Simulation summary

At the HSE06 on r²SCAN geometries level, an O atom (bonded to 1 In, 1 Ga and 1 Zn; 3.24 Å from the defect) at interstitial H (charge -1; as a hydroxyl; nearest metals Zn at 2.4 Å, In at 2.7 Å, In at 2.8 Å, Zn at 2.9 Å and In at 2.9 Å) in InGaZnO₄ (amorphous, low density, 4.75 g/cm³) (remark: such values missed their lab check; a learned potential made the glass; metals trap two of the electrons, and in HSE06 such forms are almost never as stable as charge +1; includes a lasting rearrangement of the glass) shows an oxygen-17 quadrupolar coupling C_Q of 4.06 MHz.